crystal; space group; functional; remark; E_mix (ref. CdTe and CdS, both Fm-3m) [meV/atom]
Cd4S3Te; No. 221; PBE; doubtful: it includes the strain energy of another functional's geometry; 75.96